formula  symmetry  method  volume [Å³/atom]
Si₃H₂S  P2₁/m  HSE06+D3  17.9